[r2SCAN+SOC] Zr3AlC2 MAX phase [P6_3/mmc]: density of states within about 0.4 eV of the Fermi energy = 0.266 states/eV per atom
[HSE06 hybrid DFT] Cu2MgSiSe2Te2 [Fmm2]: computed energy gap = 1.5 eV
[DFT-LDA] Hf2Nb5 [R-3m]: computed energy gap = 0.0 eV
[r2SCAN meta-GGA] Li6AsP [P-6m2]: calculated density = 2.018 g/cm³, average nearest-neighbor distance = 2.494 Å, a-axis length = 4.281 Å, lattice constant c = 7.650 Å, average nearest-neighbor distance at the 11-coordinate P site = 2.646 Å
[r2SCAN meta-GGA] SrSn4Se3S2 [Immm]: calculated density = 5.303 g/cm³, average nearest-neighbor distance = 2.962 Å, a-axis length = 4.235 Å, lattice constant b = 6.013 Å, lattice constant c = 21.24 Å, mean separation ⟨d⟩ between selenium and its 6 closest neighbors = 3.013 Å
[r2SCAN meta-GGA] CaAg2SiSTe3 [Cm]: a-axis length = 9.584 Å, lattice constant b = 9.135 Å, lattice constant c = 7.085 Å, calculated density = 4.927 g/cm³, average nearest-neighbor distance = 2.454 Å, conventional unit cell angle β = 130.6 °
[HSE06 hybrid DFT] NbMo2Si6 [C222], under biaxial strain of -1% in the (001) plane: computed energy gap = 0.0 eV
[WC] Y2Ir2Cu [Immm]: density of states within about 0.2 eV of the Fermi energy = 0.596 states/eV per atom